First-principles data

Calculations on the thortveitite-type lutetium pyrosilicate (110) surface (10.6 Å film) with PET-OMAD-S (machine-learned potential) yield a surface energy γ of 0.80 J m⁻². Calculations on the (010) surface of PdNiGe2 in P21/m (3.6 Å film) with PBE yield a surface energy γ of 0.97 J m⁻². With PET-OMat-S (machine-learned potential), we obtain for the C14 TaCr2 (10-10) surface (8.4 Å film) a surface energy γ of 3.11 J m⁻². With SevenNet-0 (machine-learned potential), we obtain for the (001) surface of Ni2GeSi in P21/m (5.7 Å film) a surface energy γ of 0.95 J m⁻². With PBEsol, we obtain for the In4AlP5 (11-20) surface in #160 (4.1 Å film) (remark: doubtful: it includes the strain energy of another functional's geometry) a surface energy γ of 0.58 J m⁻². Calculations on the rock-salt rubidium fluoride (001) surface in #225 (17.2 Å film) with SCAN (remark: doubtful: it includes the strain energy of another functional's geometry) yield a surface energy γ of 0.20 J m⁻². Calculations on the TiW (010) surface in #65 (6.8 Å film) with PBE+rVV10L (remark: doubtful: it includes the strain energy of another functional's geometry) yield a surface energy γ of 2.77 J m⁻². With PBE+D3, we obtain for the θ-alumina (100) surface (11.5 Å film) (remark: doubtful: it includes the strain energy of another functional's geometry) a surface energy γ of 0.88 J m⁻². When Al2O3 (phase not stated) is measured, the mean surface energy is 0.905 J/m² (polycrystal). With PBE, we obtain for the arsenopyrite iron arsenic sulfide (010) surface (14.0 Å film) (remark: doubtful: it includes the strain energy of another functional's geometry) a surface energy γ of 1.19 J m⁻². Calculations on the WMo2 (001) surface in #69 (20.0 Å film) with PBEsol yield a surface energy γ of 3.19 J m⁻². Calculations on the (100) surface of BaNi2P2 in I4/mmm (4.0 Å film) with MACE-MPA-0 (machine-learned potential) yield a surface energy γ of 0.78 J m⁻². Calculations on the (100) surface of ZrO2 in P42/nmc (3.6 Å film) with SevenNet-l3i5 (machine-learned potential) yield a surface energy γ of 0.78 J m⁻². Experimentally, ZrO2 (tetragonal, P42/nmc) has a mean surface energy of 0.9 J/m² (nanostructure, surface enthalpy, nanocrystalline samples, area from XRD crystallite size, oxide melt solution calorimetry). With PBE, we obtain for the LiIn2 (0001) surface in #164 (14.4 Å film) a surface energy γ of 0.56 J m⁻². With PBEsol, we obtain for the LaNiBN (001) surface in #129 (14.7 Å film) a surface energy γ of 0.98 J m⁻². Calculations on the (11-20) surface of GaAlP2 in R3m (5.8 Å film) with PET-MAD-S 1.6 (machine-learned potential) yield a surface energy γ of 1.00 J m⁻². Calculations on the LuScP2 (110) surface in #123 (10.9 Å film) with PBE yield a surface energy γ of 0.75 J m⁻². With PBE, we obtain for the (0001) surface of TaGe2 (tantalum digermanide) in #180 (9.0 Å film) (remark: doubtful: it includes the strain energy of another functional's geometry) a surface energy γ of 1.73 J m⁻². Calculations on the (11-20) surface of HfZrRu2Sb2 in R3m (4.4 Å film) with PBEsol yield a surface energy γ of 1.57 J m⁻². Calculations on the HgCd2S2Se (11-20) surface in #156 (4.2 Å film) with PBEsol yield a surface energy γ of 0.28 J m⁻². With r2SCAN, we obtain for the (110) surface of zinc-blende GaP in F-43m (5.8 Å film) (remark: doubtful: it includes the strain energy of another functional's geometry) a surface energy γ of 0.97 J m⁻². Measurements on it find a surface energy of 1.5 J/m² (single crystal, (110) face, indentation bend fracture). Calculations on the (010) surface of RuAl2N3 in Pmmn (6.2 Å film) with PBE (remark: doubtful: it includes the strain energy of another functional's geometry) yield a surface energy γ of 1.09 J m⁻². Calculations on the Cu2As (100) surface in #129 (7.5 Å film) with r2SCAN yield a surface energy γ of 0.94 J m⁻². With r2SCAN, we obtain for the Te11Se (001) surface in #5 (17.7 Å film) (remark: doubtful: it includes the strain energy of another functional's geometry) a surface energy γ of 0.49 J m⁻². With MACE-MPA-0 (machine-learned potential), we obtain for the CdMnTe2 (11-20) surface in #156 (6.8 Å film) (remark: not the ground state) a surface energy γ of 0.25 J m⁻². Calculations on the (11-20) surface of LiIr in P-6m2 (5.3 Å film) with PBEsol yield a surface energy γ of 2.09 J m⁻². Calculations on the Ir2NiSi6 (100) surface in #139 (3.9 Å film) with r2SCAN (remark: doubtful: it includes the strain energy of another functional's geometry) yield a surface energy γ of 1.50 J m⁻². With PET-OMat-S (machine-learned potential), we obtain for the (001) surface of Ni in Fm-3m (12.1 Å film) a surface energy γ of 2.44 J m⁻². As measured, Ni (Fm-3m) has a mean surface energy of 1.94 J/m² (at melting point, in vacuum, zero creep). With SevenNet-l3i5 (machine-learned potential), we obtain for the (100) surface of CaSb2 (calcium diantimonide) in #63 (4.6 Å film) a surface energy γ of 0.41 J m⁻². With revPBE, we obtain for the (110) surface of W (tungsten) (6.8 Å film) a surface energy γ of 3.41 J m⁻². Measurements on W (Im-3m) find a mean surface energy of 2.9 J/m². Calculations on the CaIn2P2 (11-20) surface in #194 (4.0 Å film) with PW91 (remark: doubtful: it includes the strain energy of another functional's geometry) yield a surface energy γ of 0.63 J m⁻². With Stillinger-Weber (force field), we obtain for the (10-10) surface of wurtzite CdS in P63mc (14.5 Å film) a surface energy γ of 0.80 J m⁻². Calculations on the (100) surface of ZrTiSi2 in P21/m (15.4 Å film) with PET-OMAD-S (machine-learned potential) yield a surface energy γ of 1.88 J m⁻².